Simulation summary

formula, case, theory, remark, result
bare Mo(110), "reaction MoO2Cl2 → MoO2Cl* + Cl* at a full inhibitor layer of 1-hexyne (bound by BuCCH → C6H9* + ½ H2; 5.9 per nm²), 1.54 nm² cell", optB88-vdW//r2SCAN+rVV10, "not checked against measurements; the inhibitors move aside, over an unknown barrier; the top may be a constrained point on the way into the layer", TS energy relative to separated reactants 1.73 eV
amorphous Si3N4 with 4.3 NH2 and 4.3 NH per nm², "reaction N-H* + Hf(NMe2)4 → N-Hf(NMe2)3* + HNMe2 (Hf(NMe2)4 = tetrakis(dimethylamido)hafnium) at a full inhibitor layer of butanal (bound by butanal → C4H8O*; 0.9 per nm²), 1.16 nm² cell", HSE06-D3(BJ)//r2SCAN+rVV10, not checked against measurements; its edge-sharing tetrahedra may be unusually reactive; one patch of a glass that a learned potential made; the slab has a lower form, "TS energy relative to separated reactants -0.92 eV; ΔE‡ (from the adsorbed state) 0.29 eV; ETS(inhibited) − ETS(uninhibited), each at its best site 0.01 eV; energy of the adsorbed products relative to the separated reactants -1.05 eV; overall energy change of reaction from isolated reactants to isolated products -1.20 eV"
bare tungsten(110), "reaction Mo(NtBu)2(NMe2)2 → Mo(NtBu)2(NMe2)* + NMe2* (Mo(NtBu)2(NMe2)2 = bis(tert-butylimido)bis(dimethylamido)molybdenum) at a full inhibitor layer of trimethoxy(propyl)silane (bound by Si(nPr)(OMe)3 → SiC5H13O2* + CH2O* + ½ H2; 2.0 per nm²), supercell area of 1.48 nm²", optB88-vdW//r2SCAN+rVV10, "not checked against measurements; the inhibitors move aside, over an unknown barrier", "TS energy relative to separated reactants 2.35 eV; ΔE‡ (from the adsorbed state) 3.52 eV; ETS(inhibited) − ETS(uninhibited), each at its best site 7.15 eV"
a-Al2O3 slab with 7.2 surface OH per nm², "reaction O-H* + RuCpEt(CO)2 → O-RuEt(CO)2* + CpH (RuCpEt(CO)2 = dicarbonyl(cyclopentadienyl)(ethyl)ruthenium), supercell area of 1.11 nm²", optB88-vdW//r2SCAN+rVV10, r2SCAN+rVV10 missed its lab check on barriers; a higher saddle may lie on the way; one patch of a glass that a learned potential made; the slab has a lower form, TS energy relative to separated reactants 0.11 eV
amorphous SiOCN containing 11 atomic percent hydrogen (modeled as Si40O40N18C10H14), "reaction Si-N + HF → Si-F + H-N of one molecule with one Si-N bond, lowest value found among bonds of this type", r2SCAN+rVV10, "barely checked against measurements; the glass is a bond-switching model; probably about 0.2 eV too low, to judge by coupled cluster on molecules; the molecule may have easier ways to react", ETS (vs. free gas + empty glass) -0.15 eV
bare copper(111), "reaction RuO4 → RuO4* (between the inhibitors) at a full inhibitor layer of butylamine (bound by BuNH2 → C4H10N* + ½ H2; 6.1 per nm²), supercell area of 1.48 nm²", rev-vdW-DF2//r2SCAN+rVV10, not checked against measurements; the top may be a constrained point on the way into the layer, TS energy relative to separated reactants 1.04 eV
hydroxylated m-ZrO2(-111) with 4.5 bridging OH/nm², "reaction O-H* + Ru(tmm)(CO)3 → O-Ru(CO)3(tmm·H)* (Ru(tmm)(CO)3 = tricarbonyl(trimethylenemethane)ruthenium) at a full inhibitor layer of 3-hexyne (bound by hexyne + H* → C6H11*; 3.0 per nm²), supercell area of 1.33 nm²", rev-vdW-DF2//r2SCAN+rVV10, not checked against measurements; a higher saddle may lie on the way, "TS energy relative to separated reactants 3.22 eV; ΔE‡ (from the adsorbed state) 3.59 eV; ETS(inhibited) − ETS(uninhibited), each at its best site 2.83 eV"
amorphous Ta2O5 with 4.7 OH per nm², "reaction [C5H7O2]* + Ru(tmm)(CO)3 → [C5H7O2]Ru(tmm)(CO)2* + CO (Ru(tmm)(CO)3 = tricarbonyl(trimethylenemethane)ruthenium) at a full inhibitor layer of acetylacetone (enol) (bound by Hacac + OH* → C5H7O2* + H2O; 3.1 per nm²), 1.27 nm² cell", ωB97M-V//r2SCAN+rVV10, not checked against measurements; an unconfirmed saddle; one patch of a glass that a learned potential made; the slab has a lower form, TS energy relative to separated reactants 1.49 eV; ΔE‡ (from the adsorbed state) 2.26 eV
silicon-rich amorphous SiN:H containing 13 at.% hydrogen (modeled as Si52N56H16), "reaction Si-N + H2 → Si-H + H-N of one molecule with one Si-N bond, for one representative 1.71 Å Si–N bond, attacked Si coordinated by 4 N, leaving N by 3 Si, at 105° and 117° to the breaking bond", r2SCAN on r2SCAN+rVV10 geometries, "barely checked against measurements; the glass is a bond-switching model; other bonds change too; probably about 0.2 eV too low, to judge by coupled cluster on molecules; the attacked bond doesn't fully break", ETS (vs. free gas + empty glass) 2.40 eV; transition-state energy above the molecule's lowest state beside the bond 2.36 eV
bare Ru(0001), "reaction Ru(tmm)(CO)3 → C7H5O3Ru* + H* (by C-H scission; Ru(tmm)(CO)3 = tricarbonyl(trimethylenemethane)ruthenium) at a full inhibitor layer of 1,3-dimethylimidazol-2-ylidene (bound by IMe → C5H7N2* + ½ H2; 3.8 per nm²), 1.57 nm² cell", rev-vdW-DF2//r2SCAN+rVV10, "not checked against measurements; from a constrained structure, not a true saddle", "TS energy relative to separated reactants 3.81 eV; ΔE‡ (from the adsorbed state) 4.26 eV; ETS(inhibited) − ETS(uninhibited), each at its best site 6.84 eV"
amorphous Zr2Al2O7, "reaction Al-O + H2O → Al-OH + H-O of one molecule with one Al-O bond, at one 1.82 Å bond picked as typical, with the attacked Al bonded to 5 O, and the leaving O to 1 Al and 2 Zr at angles of 108° and 136° to the bond", PBE0-D3(BJ) on r2SCAN+rVV10 geometries, "barely checked against measurements; a learned potential made the glass; other bonds change too; probably about 0.2 eV too low, to judge by coupled cluster on molecules; the search is unsure in glasses with a metal; the attacked bond doesn't fully break; a higher saddle may lie on the way", ETS (vs. free gas + empty glass) 1.10 eV
organosilicate glass (SiCOH) with CH2 as a quarter of its bridges (modelled as Si32C16O48H32), "reaction Si-O + NH3 → Si-NH2 + H-O of one molecule with one Si-O bond, mean over 3 typical bonds", PBE0-D3(BJ) on r2SCAN+rVV10 geometries, "barely checked against measurements; the glass is a bond-switching model; probably about 0.2 eV too low, to judge by coupled cluster on molecules", ETS (vs. free gas + empty glass) 2.03 eV; transition-state energy above the molecule's lowest state beside the bond 2.20 eV
a-HfO2 slab with 6.7 surface OH per nm², "reaction O-H* + Hf(MeCp)2Me(OMe) → O-Hf(MeCp)2Me* + MeOH (Hf(MeCp)2Me(OMe) = methoxo(methyl)bis(methylcyclopentadienyl)hafnium) at a full inhibitor layer of trimethoxy(propyl)silane (bound by Si(nPr)(OMe)3 + H* → SiC5H13O2* + CH4O; 2.5 per nm²), less one molecule per cell,, supercell area of 1.19 nm²", rev-vdW-DF2//r2SCAN+rVV10, "not checked against measurements; from a constrained structure, not a true saddle; one patch of a glass that a learned potential made; the products lie above the transition state", "TS energy relative to separated reactants 0.79 eV; ETS(inhibited) − ETS(uninhibited), each at its best site 1.28 eV"
organosilicate glass (SiCOH) with two methyl groups to three Si (modelled as Si27C18O45H54), "reaction Si-CH3 + HF → Si-F + CH4 of one molecule with one Si-CH3 bond, at one 1.84 Å bond picked as typical, with the attacked Si bonded to 3 O and 1 C, and the leaving C to 3 H and 1 Si at angles of 110°, 111° and 111° to the bond", PBE0-D3(BJ) on r2SCAN+rVV10 geometries, "barely checked against measurements; the glass is a bond-switching model; probably about 0.2 eV too low, to judge by coupled cluster on molecules", ETS (vs. free gas + empty glass) 1.62 eV; transition-state energy above the molecule's lowest state beside the bond 2.00 eV
organosilicate glass (SiCOH) with one methyl group to each Si (modelled as Si22C22O33H66), "reaction Si-CH3 + H2 → Si-H + CH4 of one molecule with one Si-CH3 bond, at one 1.86 Å bond picked for a low transition state, with the attacked Si bonded to 2 O and 2 C, and the leaving C to 3 H and 1 Si at angles of 110°, 111° and 112° to the bond", PBE0-D3(BJ) on r2SCAN+rVV10 geometries, "barely checked against measurements; the glass is a bond-switching model; other bonds change too; probably about 0.2 eV too low, to judge by coupled cluster on molecules", ETS (vs. free gas + empty glass) 2.81 eV; transition-state energy above the molecule's lowest state beside the bond 2.90 eV
a-SiO2 slab with 4.1 surface OH per nm², "reaction O-H* + MoO2Cl2 → O-MoO2Cl* + HCl at a full inhibitor layer of acetic acid (bound by AcOH + OH* → C2H3O2* + H2O; 3.4 per nm²), less one molecule per cell,, supercell area of 1.45 nm²", ωB97M-V//r2SCAN+rVV10, not checked against measurements; an unconfirmed saddle; one patch of a glass that a learned potential made; the slab has a lower form, TS energy relative to separated reactants 0.00 eV; ΔE‡ (from the adsorbed state) 0.86 eV
BSG oxide with a 4:15 B-to-Si atomic ratio (simulation cell Si30B8O72), "reaction B-O + NH3 → B-NH2 + H-O of one molecule with one B-O bond, one representative bond, r = 1.36 Å, attacked atom B (neighbors O ×3), leaving atom O (neighbors B ×1, Si ×1, bond angle 125°)", r2SCAN on r2SCAN+rVV10 geometries, "barely checked against measurements; the glass is a bond-switching model; probably about 0.2 eV too low, to judge by coupled cluster on molecules", ETS (vs. free gas + empty glass) 1.01 eV; transition-state energy above the molecule's lowest state beside the bond 1.69 eV
"hydrogenated amorphous silicon, with 10% H (modelled as H12Si108)", "reaction Si-Si + H2 → Si-H + H-Si of one molecule with one Si-Si bond, at one 2.44 Å bond picked as typical, with the attacked Si bonded to 4 Si, and the leaving Si to 4 Si at angles of 99°, 107° and 132° to the bond", r2SCAN+rVV10, "barely checked against measurements; a learned potential made the glass; other bonds change too; some cells of the glass have a lower form; probably about 0.2 eV too low, to judge by coupled cluster on molecules; the highest of 4 saddles", ETS (vs. free gas + empty glass) 2.35 eV
bare TiN(100), "reaction Ru(EtCp)2 → C14H17Ru* + H* (by C-H scission, on the surface's metal atoms; Ru(EtCp)2 = bis(ethylcyclopentadienyl)ruthenium) at a full inhibitor layer of butylphosphonic acid (bound by BuPO3H2 → PC4H10O3* + ½ H2; 5.6 per nm²), 1.78 nm² cell", optB88-vdW//r2SCAN+rVV10, "not checked against measurements; a surface atom is drawn up, over an unknown barrier; from a constrained structure, not a true saddle; its electronic state is in doubt", "TS energy relative to separated reactants 9.29 eV; ΔE‡ (from the adsorbed state) 9.89 eV; ETS(inhibited) − ETS(uninhibited), each at its best site 9.08 eV"
"wz-CoO(0001) with 5.7 bridging OH nm⁻², as a model of the native oxide on cobalt", "reaction Ru(tmm)(CO)3 → Ru(tmm)(CO)2* + CO (Ru(tmm)(CO)3 = tricarbonyl(trimethylenemethane)ruthenium) at a full inhibitor layer of acetylacetone (enol) (bound by Hacac + OH* → C5H7O2* + H2O; 2.8 per nm²), supercell area of 1.40 nm²", r2SCAN+rVV10, not checked against measurements; a higher saddle may lie on the way, "TS energy relative to separated reactants 2.20 eV; ΔE‡ (from the adsorbed state) 2.80 eV; ETS(inhibited) − ETS(uninhibited), each at its best site 1.51 eV"
"SiOₓ glass (x = 1.75, simulated as Si40O70)", "reaction Si-O + H2O → Si-OH + H-O of one molecule with one Si-O bond, at one 1.64 Å bond picked for a low transition state and for a low product, with the attacked Si bonded to 3 O and 1 Si, and the leaving O to 2 Si at an angle of 139° to the bond", PBE0-D3(BJ) on r2SCAN+rVV10 geometries, "barely checked against measurements; the glass is a bond-switching model; probably about 0.2 eV too low, to judge by coupled cluster on molecules", ETS (vs. free gas + empty glass) 0.50 eV; transition-state energy above the molecule's lowest state beside the bond 0.86 eV
bare iridium(111), "reaction Ru(tmm)(CO)3 → Ru(tmm)(CO)2* + CO* (Ru(tmm)(CO)3 = tricarbonyl(trimethylenemethane)ruthenium), supercell area of 1.02 nm²", RPBE//r2SCAN+rVV10, r2SCAN+rVV10 missed its lab check on barriers, TS energy relative to separated reactants -0.46 eV
amorphous SiBCN with 8% H (modelled as Si28B24N54C8H10), "reaction B-C + NH3 → B-NH2 + H-C of one molecule with one B-C bond, at one 1.62 Å bond picked as typical, with the attacked B bonded to 2 N and 1 C, and the leaving C to 3 B and 1 Si at angles of 104°, 113° and 133° to the bond", PBE0-D3(BJ) on r2SCAN+rVV10 geometries, "barely checked against measurements; the glass is a bond-switching model; this glass's gap and easiest reactions may be those of defects; probably about 0.2 eV too low, to judge by coupled cluster on molecules", ETS (vs. free gas + empty glass) 2.08 eV